pristine Si–O bond near the a-SiO2/a-InGaZnO4 interface (structural model 2), 0.8 Å into the amorphous SiO2 from interface 2, total charge 0, reaction: Si-O + H2O → Si-OH + H-O
functional: r²SCAN
remark: one path at one site in one model; an end point may not be fully relaxed; the path dips below its end; not checked against measurements
energy of the final state with respect to the neutral site plus free H2O: 0.64 eV